Simulation summary

monoclinic Bi4Te3S3 (space group Cm)
functional: rev-vdW-DF2
mean distance between the Bi site and its first-shell neighbors: 2.920 angstrom